Computed values

PET-OMat-S (machine-learned potential) gives Mg5SSe4 [Immm] a ΔE_f of -1.27 eV per atom.